| Compound | Space group | Functional | Result |
|---|---|---|---|
| Cd2Sn2AsSb3 | C2, monoclinic | PBEsol | shear modulus (Hill average) 19.28 GPa; Young's modulus (Hill average) 50.66 GPa; Poisson's ratio (Hill average) 0.314; longitudinal speed of sound in a polycrystal 3.515 km/s; transverse speed of sound in a polycrystal 1.831 km/s; elastic Debye temperature 191.0 K |
| CsZnCdBO3Cl2 | R3, rhombohedral | MACE-MPA-0+D3(BJ) (machine-learned potential) | shear modulus (Hill average) 11.55 GPa; Young's modulus (Hill average) 30.96 GPa; highest zone-centre vibration of the computed cell 1199 cm⁻¹; Poisson's ratio (Hill average) 0.340; longitudinal speed of sound in a polycrystal 3.797 km/s; transverse speed of sound in a polycrystal 1.869 km/s |
| MgGa2Se2STe | P1, triclinic | PBEsol | shear modulus (Hill average) 17.90 GPa; Young's modulus (Hill average) 45.71 GPa; highest zone-centre vibration of the computed cell 330.0 cm⁻¹; energy of mixing from MgGa2Se3Te and MgGa2S3Te in the P1 structure 3.075 meV/atom; Poisson's ratio (Hill average) 0.277; longitudinal speed of sound in a polycrystal 3.623 km/s |
| Mg3CdRh4Ge2 | Cm | PET-OMat-S (machine-learned potential) | shear modulus (Hill average) 39.91 GPa; Young's modulus (Hill average) 105.3 GPa; highest zone-centre vibration of the computed cell 309.7 cm⁻¹; Poisson's ratio (Hill average) 0.319; longitudinal speed of sound in a polycrystal 4.628 km/s; transverse speed of sound in a polycrystal 2.384 km/s |